Simulation summary

- pristine NiSi(010) in the Pnma setting with b as the smallest lattice parameter, F atom (in F5Mo; bonded to Mo, and to Ni of the surface) of reacted MoF6 (split into F4Mo (on Ni and Si) and 2 × F (on Si)), adsorbate coverage of 0.89 per nm²: r²SCAN+rVV10 (remark: the thin slab distorts; the surface is metastable, as it has a lower form; other products may be lower) bond length F-Mo 1.93 Å, bond length F-Ni (to the surface) 2.06 Å, height above the adsorbate-free surface's top heavy atom 2.2 Å
- amorphous Al2O3 with 7.2 OH per nm², F atom (in F5Mo; bonded to Mo; accepting 2 H bonds from O) of reacted MoF6 (split into F5MoO (with O from the slab, with no bond to the surface) and F (on Al)), coverage 0.90 per nm²: r²SCAN+rVV10 (remark: one small patch, and a learned potential made the glass; the surface is metastable, as it has a lower form; includes a rearrangement of the slab; other products may be lower) bond length F-Mo 2.11 Å, shortest hydrogen-bond length from H to its acceptor (accepted from O) 1.57 Å, height above the adsorbate-free surface's top heavy atom 0.2 Å